DFT results

## Cu4MgCa2Si3 in C222, No. 21, La on the Ca site (La(Ca)), 1 of 6 replaced
DFT (LDA) results
density of states N(E) averaged over approximately E_F ± 0.4 eV: 0.418 states/eV per atom

## Pb5SnS5Se in Pm, neutral S vacancy (site 3 of 5), 24-atom cell, from the pure elements
hybrid DFT (HSE06) results
remark: doubtful: it includes the strain energy of another functional's geometry
ΔE_f: 2.12 eV

## In2Al4AsSb5 in P1, neutral Al vacancy (site 1 of 4), 24-atom cell, from the pure elements
MACE-MPA-0 (machine-learned potential) results
ΔE_f: 1.74 eV

## filled skutterudite Pt4ThGe12, Ag on the Pt site (Ag(Pt)), 1 of 8 replaced
optB88-vdW results
density of states N(E) averaged over approximately E_F ± 0.4 eV: 0.418 states/eV per atom

## (100)-oriented Cu5Mg surface in C2/m, No. 12, 11.6 Å thick
MS0 results
remark: doubtful: it includes the strain energy of another functional's geometry
specific surface energy: 1.71 J m-2

## Mo2Nb5Ti5 in C2/m, No. 12
BLYP results
density of states N(E) averaged over approximately E_F ± 0.4 eV: 1.476 states/eV per atom

## (010)-oriented W2Ta2C3Si surface in C2/m, No. 12, 7.7 Å thick
TM results
work function Φ: 4.41 eV

## Hg3MgS3Se in R3m, No. 160
PET-MAD-S 1.6 (machine-learned potential) results
formation energy per atom: -0.58 eV/atom